Calculated properties

iPrOH adsorbed on TiN(111), with a full layer of NH in the places of the next N (not dissociated, surface concentration 1.08E14 cm-2) was studied in r2SCAN+rVV10 (remark: an idealized termination), where its surface preparation energy (distortion to the adsorption geometry) equals 0.06 eV, its E_def(adsorbate) equals 0.01 eV, its interaction energy of the deformed adsorbate and surface equals -0.60 eV and its ΔE_c,nl on adsorption (nonlocal dispersion term) equals -0.29 eV.

An O atom (bonded to 4 Al at 1.77 to 2.22 Å; 5.4 Å into the amorphous Al2O3 from the electrode's outer plane) in a stack of W(110)/amorphous Al2O3/W(110) with an excess of 6.2 O atoms nm⁻² was studied in PBEsol ΔSCF on r2SCAN geometries (remark: atoms' shifts narrowly missed their lab check; one small model of the interface; the stack has a lower, rebuilt form; the shift's zero is unsure by a few tenths of an eV), where its O 1s core-level shift with respect to the mean binding energy in a-Al2O3 3–5.5 Å from the metal equals -0.10 eV, its initial-state part of the O 1s XPS chemical shift, measured from the mean peak position 3–5.5 Å away from the metal in the amorphous Al2O3 equals -0.19 eV and its O 1s binding-energy shift due to final-state effects (reference: average line in amorphous Al2O3, 3 to 5.5 Å from the metal) equals 0.09 eV.

Within ωB97M-V//ωB97X-D3(BJ), the ionizing collision of an electron with a free RuHCl3 molecule producing RuHCl2 + Cl⁺ + 2e (remark: not checked against measurements; a ground state's spin is unsure) is found to have a thermochemical threshold at 0 K of 15.36 eV.

the gas-phase reaction Rh(MeCp)(chd) + H2 → RhH(chd) + MeCpH (chd: 1,3-cyclohexadiene) was studied in ωB97M(2)//PBE0-D3(BJ) (remark: not checked against measurements), where its enthalpy of reaction at 298 K equals 273.7 kJ/mol.

the W_Mo defect 2.5 Å below the Mo(111) surface was studied in BEEF-vdW on rescaled rev-vdW-DF2 geometries (remark: the same calculation in rev-vdW-DF2 missed its lab check on pure metals), where its E_f(W_Mo) with respect to solid W and Mo equals 0.03 eV and its E_segr from a like site at 5.2 Å depth to this site (negative if exothermic) equals 0.01 eV.

The etch step (*Ge)GeCl3 + Cl2(g) → *GeCl + GeCl4(g) (Cl2 breaking the last Ge-Ge back bond; once the site has reacted with 2 Cl2) on Ge(100)-(2×1) passivated with one Cl per dimer atom (two per dimer) (1.28 nm² surface cell) was studied in RPBE//r2SCAN+rVV10 (remark: not checked against measurements; includes the strain of a crowded layer), where its energy change of reaction, separated reactants to products after desorption equals -3.90 eV.

Within r2SCAN, a pair made of Si substituting for Al and Cl substituting for O (Si_Al–Cl_O) in alpha-alumina in R-3c, rhombohedral (net charge 0 e) is found to have a net Bader charge of one aluminum atom located 3.2 Å from the centre of the defect of 2.51 e, a net Bader charge of one oxygen atom located 3.4 Å from the centre of the defect of -1.68 e, a net Bader charge of one aluminum atom located 3.5 Å from the centre of the defect of 2.49 e, a net Bader charge of one aluminum atom located 3.7 Å from the centre of the defect of 2.46 e, a mean Bader charge per atom for 2 O atoms lying 3.7 Å from the defect center of -1.68 e and a net Bader charge of one oxygen atom located 3.9 Å from the centre of the defect of -1.68 e.

anatase TiO2 co-doped with 1 La substituting for Ti and 1 interstitial Li per 8 formula units (lowest-energy config. found, stress σ = 0) was studied in LDA (remark: the same calculation in r2SCAN+rVV10 missed its lab check; the rutile cell is partly reconstructed; these methods wrongly put other TiO2 phases below rutile), where its energy relative to rutile equals -57.8 meV per formula unit.

Sn(NMe2)4 adsorbed on bare Si(100), with buckled dimers (p(2×2)) (not dissociated, surface concentration 0.85E14 cm-2) was studied in r2SCAN+rVV10 (remark: at best metastable, as a reacted form is lower in r2SCAN+rVV10), where its shortest N-Si bond length between adsorbate and surface equals 1.93 angstrom, its largest change in tin-nitrogen bond length on adsorption equals 0.259 angstrom and its largest change in carbon-nitrogen bond length on adsorption equals 0.047 angstrom.

A gain peak (mostly the symmetric C-H stretch of CH3 bonded to Si) in the infrared difference spectrum (after less before, reacting groups only, field normal to the surface, 20 cm-1 line width) of the step N-H* + SiMe3(NMe2) → N-SiMe2(NMe2)* + CH4 on β-Si3N4(0001) with NH2 and NH coverages of 6.0 and 6.0 nm⁻² (cell area 1.5 nm²) was studied in r2SCAN+rVV10 (remark: such values missed their lab check in r2SCAN+rVV10; the product may have lower forms), where its ω_harm equals 3003 cm-1.

Within RPBE//rev-vdW-DF2, the reaction CH3NCH2* → CH3NCH* + H* on Si-terminated C54-TiSi2(111) is found to have a transition-state energy relative to the adsorbed reactant of 0.99 eV and a transition-state level on the energy profile, with the gas-phase reactant as zero of 0.22 eV.

Within r2SCAN+rVV10, the reaction O-Zr(C5H5)(NMe2)2* + H → O-Zr(C5H5)(NMe2)* + HNMe2 (ligand's removal by a hydrogen atom; following O-H* + ZrCp(NMe2)3 → O-Zr(C5H5)(NMe2)2* + HNMe2; the grafted Zr is bonded to one O of the surface) on α-cristobalite SiO2(101) with 4.9 single Si-OH groups per nm² (1.63 nm² surface cell) (remark: other bonds change too) is found to have a ZPE(separated products) − ZPE(separated reactants) of 0.28 eV.